Computed values

r2SCAN run on diffusion of the Al vacancy along the coincidence interface of Al-terminated θ-CuAl2(001) with N-terminated WC-type TaN(0001), 3:15 coincidence cell, rotation angle 15°, TaN strained by 0.1% and -3.7% (remark: this method missed its lab check; an idealized interface) finished: segregation energy of the defect from the CuAl2 lattice interior (negative = trapped at the boundary) = -1.04 eV